First-principles data

formula & space group & case & functional & remark & result \\
\hline
Y2CoNiB2N2 & P-4m2 & neutral Ni vacancy, 32-atom cell & HSE06 & - & DOS near EF (about ±0.4 eV) 0.231 states/eV per atom \\
tetragonal Nb14WFe & P4/mmm, no. 123 & neutral antisite iron on the niobium sublattice (site 1 of 5), simulation box of 32 atoms & HISS & - & DOS near EF (about ±0.4 eV) 0.854 states/eV per atom \\
orthorhombic Nb14WPt & Cmmm, no. 65 & - & r²SCAN & - & DOS near EF (about ±0.4 eV) 0.989 states/eV per atom \\
Hf4NiSn & P4/mcc & Ge substituting for Sn, 1 in 4 & BEEF-vdW & - & DOS near EF (about ±0.4 eV) 1.053 states/eV per atom \\
Sr2RhGa & R3m & - & r²SCAN+SOC & - & DOS near EF (about ±0.4 eV) 0.713 states/eV per atom \\
tetragonal TaRuCu & I4mm, no. 107 & substitutional manganese on the ruthenium site, sublattice concentration 1/9 & PBEsol & - & DOS near EF (about ±0.4 eV) 0.478 states/eV per atom \\
monoclinic TaW2S4Se2 & Cm, no. 8 & - & PBEsol & - & DOS near EF (about ±0.4 eV) 0.310 states/eV per atom \\
cubic Pt6CuSb & Fm-3m, no. 225 & substitutional germanium on the antimony site, sublattice concentration 1/4 & HSE06 & - & DOS near EF (about ±0.4 eV) 0.498 states/eV per atom \\
cubic Ni3In & Pm-3m, no. 221 & - & optPBE-vdW & - & DOS near EF (about ±0.4 eV) 1.111 states/eV per atom; spin polarisation in the vicinity of the Fermi level -25.24 %; largest on-site spin moment 0.230 μ_B \\
NiAs-type SnCu & - & substitutional platinum on the copper site, sublattice concentration 1/16 & PBEsol & - & DOS near EF (about ±0.4 eV) 0.315 states/eV per atom \\
tetragonal WGeSi & P4mm, no. 99 & substitutional aluminum on the silicon site (next to 1 Ge, 4 Si and 5 W), sublattice concentration 1/16 & r²SCAN+D3(BJ)-ATM & - & DOS near EF (about ±0.4 eV) 0.180 states/eV per atom \\
MgY3Sc3Se8 & R-3m & - & r²SCAN+SOC & - & DOS near EF (about ±0.4 eV) 0.302 states/eV per atom \\
cubic YZrMo4 & F-43m, no. 216 & neutral antisite yttrium on the zirconium sublattice, simulation box of 24 atoms & HSE06 & - & DOS near EF (about ±0.4 eV) 0.785 states/eV per atom \\
Cu3SbSe4 & P-43m & - & r²SCAN+rVV10 & - & DOS near EF (about ±0.4 eV) 0.380 states/eV per atom \\
monoclinic La2PdAl2 & C2/m, no. 12 & - & HSE06 & - & DOS near EF (about ±0.4 eV) 0.624 states/eV per atom \\
NpOS & P4/nmm & P substituting for S, 1 in 8 & HSE06 & doubtful: the cells may be in different spin or electronic states, so their differences needn't come from the stated change & DOS near EF (about ±0.4 eV) 0.248 states/eV per atom \\
Pd3Bi2S2 & I213 & neutral Pd vacancy, 28-atom cell & PBEsol & - & DOS near EF (about ±0.4 eV) 0.316 states/eV per atom \\
rhombohedral Y8CP3S4 & R-3m, no. 166 & substitutional lutetium on the yttrium site (next to 1 C, 2 P and 3 S), sublattice concentration 1/16 & r²SCAN & - & DOS near EF (about ±0.4 eV) 0.261 states/eV per atom \\
ZrNiInSe3 & Cmcm & - & r²SCAN & - & DOS near EF (about ±0.4 eV) 0.545 states/eV per atom \\
tetragonal diplatinum silicide & - & substitutional lead on the silicon site, sublattice concentration 1/8 & WC & - & DOS near EF (about ±0.4 eV) 0.274 states/eV per atom \\
Ir2Rh & Immm & Pd substituting for Rh, 1 in 9 & r²SCAN & - & DOS near EF (about ±0.4 eV) 1.023 states/eV per atom \\
Ba3CaSr4Cd8 & R3m & - & SOGGA11 & - & DOS near EF (about ±0.4 eV) 0.880 states/eV per atom \\
trigonal ordered Ge1.5Si3.5C & P3m1, no. 156 & neutral antisite germanium on the silicon sublattice (site 1 of 7), simulation box of 36 atoms & PBEsol & - & DOS near EF (about ±0.4 eV) 0.133 states/eV per atom \\
NbNi2Zn3 & P4/mmm & - & HSE06 & - & DOS near EF (about ±0.4 eV) 0.352 states/eV per atom \\
tetragonal Sr2Pt3NiAl4 & P-4m2, no. 115 & - & OFR2 & - & DOS near EF (about ±0.4 eV) 0.528 states/eV per atom \\
Cr2GaC MAX phase & P63/mmc & Ta substituting for Ga, 1 in 8 & PBEsol & - & DOS near EF (about ±0.4 eV) 0.841 states/eV per atom; M_tot per cell 0.044 μ_B; largest on-site spin moment 0.262 μ_B \\
Ti2Mo2C3 & R-3m & - & mBEEF & - & DOS near EF (about ±0.4 eV) 0.319 states/eV per atom \\
tetragonal In4GeS3 & I4/mmm, no. 139 & neutral indium vacancy (next to 2 Ge and 4 S), simulation box of 32 atoms & LDA & - & DOS near EF (about ±0.4 eV) 0.252 states/eV per atom \\
tetragonal Ba2PdZn3Ga4 & P-4m2, no. 115 & neutral zinc vacancy (4-fold site), simulation box of 30 atoms & r²SCAN & - & DOS near EF (about ±0.4 eV) 0.478 states/eV per atom \\
Cr3Si-type Ti3Pt & - & substitutional gold on the platinum site, sublattice concentration 1/8 & PBEsol & - & DOS near EF (about ±0.4 eV) 1.184 states/eV per atom \\
TaSi2 & P3212 & Mg substituting for Ta, 1 in 9 & HISS & - & DOS near EF (about ±0.4 eV) 0.212 states/eV per atom \\
tetragonal Co3PtAl4 & P4/mmm, no. 123 & - & rev-vdW-DF2 & - & DOS near EF (about ±0.4 eV) 0.486 states/eV per atom \\